DFT results

formula & symmetry & method & E_surf [J/m²] \\
\hline
PdNa3 (210) & Fm-3m & r2SCAN & 0.32 \\
Cu2PtSc (001) & I4/mmm & r2SCAN & 1.74 \\